DFT results

Calculations on Cu2InAlS4 (I-4) with hybrid DFT (HSE06) yield a computed lowest direct bandgap of 2.11 eV.

With hybrid DFT (HSE06), we obtain for RbY(SeO4)2 (I-4) a computed lowest direct bandgap of 5.52 eV.

With hybrid DFT (HSE06), we obtain for Ca2CuZn2P3 (P63/mmc) a computed lowest direct bandgap of 1.24 eV, a mass density of 4.01 g/cm³ and an energy above the lowest-energy combination of other phases of -2 meV atom⁻¹.

Calculations on C5H7ON3S·3H2O (P-1) with hybrid DFT (HSE06) yield a computed lowest direct bandgap of 4.40 eV.

With hybrid DFT (HSE06), we obtain for Mg2CdS3 (Cmc21) a computed lowest direct bandgap of 3.69 eV and a computed band gap in the presence of spin-orbit coupling of 3.67 eV.

Calculations on NaInTe2 (Ibam) with r²SCANh yield a computed lowest direct bandgap of 1.80 eV, a computed band gap in the presence of spin-orbit coupling of 1.54 eV, a mass density of 5.08 g/cm³ and an energy above the lowest-energy combination of other phases of 9 meV atom⁻¹.

Calculations on Ho6WO12 (R-3) with hybrid DFT (HSE06) (remark: 4f levels left out) yield a computed lowest direct bandgap of 4.51 eV and a computed band gap in the presence of spin-orbit coupling of 4.33 eV.

With hybrid DFT (HSE06), we obtain for Al4TiO8 (C2/m) a computed lowest direct bandgap of 4.28 eV, a mass density of 3.58 g/cm³ and an energy above the lowest-energy combination of other phases of 18 meV atom⁻¹.

Calculations on Rb2CO3 (P21/c) with hybrid DFT (HSE06) yield a computed lowest direct bandgap of 5.29 eV and a computed band gap in the presence of spin-orbit coupling of 5.29 eV.

With hybrid DFT (HSE06), we obtain for CsNbN2 (Fd-3m) a computed lowest direct bandgap of 2.57 eV and a computed band gap in the presence of spin-orbit coupling of 2.56 eV.

Calculations on Y3ScO6 (R-3) with hybrid DFT (HSE06) yield a computed lowest direct bandgap of 6.22 eV.

Calculations on BaGa(BO3)F2 (P63/m) with DFT (r2SCAN) yield a computed lowest direct bandgap of 6.34 eV.

Calculations on defect chalcopyrite HgGa2Se4 (I-4) with hybrid DFT (HSE06) yield a computed lowest direct bandgap of 1.90 eV. Experimentally, it has a smallest direct gap of 1.95 eV (thiogallate, 300 K, optical).

With hybrid DFT (HSE06), we obtain for Ca2CdTe3 (Pnma) a computed lowest direct bandgap of 2.32 eV and a computed band gap in the presence of spin-orbit coupling of 2.09 eV.

With hybrid DFT (HSE06), we obtain for NaBi5Ta4O18 (Cm) a computed lowest direct bandgap of 4.33 eV.

Calculations on tapiolite FeTa2O6 with hybrid DFT (HSE06) yield a computed lowest direct bandgap of 2.54 eV and a computed band gap in the presence of spin-orbit coupling of 2.48 eV.